HSE06 on r²SCAN geometries gives an O atom (bonded to 2 In and 2 Zn; 3.57 Å from the defect) at an O vacancy holding one H (charge +1; as H on metal; the missing O was bonded to 1 In, 1 Ga and 2 Zn; nearest metals Ga at 1.9 Å, In at 2.2 Å, Zn at 2.3 Å, Zn at 2.5 Å and Zn at 3.6 Å) in melt-quenched amorphous InGaZnO4 (quench rate 270 K/ps) (remark: such values missed their lab check; a learned potential made the glass; includes a lasting rearrangement of the glass) a quadrupole coupling C_Q of ¹⁷O of 2.93 MHz.